First-principles data

MS-B86bl predicts that the (110) surface plane of V₃Cr₅ (space group P4/mmm, #123) (slab thickness = 10.1 Å) has a calculated electronic band gap of 0.00 eV.
HSE06 gives LaPtGa₂Al (space group Imm2, #44) (remark: doubtful: it includes the strain energy of another functional's geometry) a heat of formation of -0.99 eV/atom.
r²SCAN gives Ru substituting for Si in SiC2N4 (space group Pn-3m) (1 in 8) a lattice parameter a of 6.695 Å, an average of the 4 shortest interatomic distances from the doping site of 1.868 Å and a relative change in mean atomic volume of 2.431 %.
rev-vdW-DF2 gives the (010) surface plane of MgNiIn (space group Pnma, #62) (slab thickness = 6.4 Å) a vacuum work function of 4.09 eV.
HSE06 predicts that the (100) surface plane of MgCd₂S₂Se (space group Imm2, #44) (slab thickness = 10.4 Å) has a calculated electronic band gap of 2.86 eV.
PBEsol gives ordered Ba₂Zn₀.₅Hg₀.₅O₃ (space group Cc, #9) a heat of formation of -2.12 eV/atom.
PBEsol predicts that the (110) surface plane of ordered BaSe₀.₅Te₀.₅ (space group P4/mmm, #123) (slab thickness = 13.5 Å) has a surface energy per unit area of 0.28 J m-2.
PET-MAD-S 1.6 (machine-learned potential) predicts that LaY₅As₅P (space group Cm, #8) has a K_0 of 73 GPa.
r²SCAN+rVV10 predicts that Fe substituting for Ru in Ti3MoRu2 (space group P4/mmm) (1 in 8) has a density of states within about 0.4 eV of the Fermi energy of 0.649 states/eV per atom.
r²SCAN gives a Br-for-N substitution in Ge₂N₂O (space group Cmc2₁, #36) (1/16 substitution) a ΔE_sub of 4.20 eV.
HSE06 gives a Sb-for-Si substitution in SrAl₃Si (space group I4mm, #107) (1/5 substitution) a density of states within about 0.4 eV of the Fermi energy of 0.346 states/eV per atom.
r²SCAN+rVV10+SOC predicts that a Cd-for-Sn substitution (site 2 of 3) in Ba₂Rh₃IrSn₄ (space group P4̄m2, #115) (1/16 substitution) has a density of states within about 0.4 eV of the Fermi energy of 0.576 states/eV per atom.